Calculated properties

crystal & system & theory & remark & result \\
\hline
initially bare amorphous InGaZnO4 surface at an adsorbed HF coverage of 7.7 nm⁻² & surface unit cell of 1.16 nm² & r2SCAN+rVV10 & a rebuilt layer, which a real surface needn't reach; from a provisional projection; one patch of a glass that a learned potential made & ICOHP_avg,before of retained Ga–O back bonds for surface Ga that ends up bonded to 2 added F -5.70 eV; mean ICOHP of remaining gallium–oxygen back bonds after the modification at surface Ga attached to 2 added F -5.30 eV \\
hydroxylated monoclinic HfO2(-111), with 2.3 terminal OH and 2.3 bridging OH per nm², after replacing 3.1 OH per nm² by Br & 1.31 nm² cell & r2SCAN+rVV10 & from a provisional projection & ICOHP_avg,before of retained Hf–O back bonds for surface Hf that ends up bonded to 1 added Br -4.40 eV; mean ICOHP of remaining hafnium–oxygen back bonds after the modification at surface Hf attached to 1 added Br -4.48 eV \\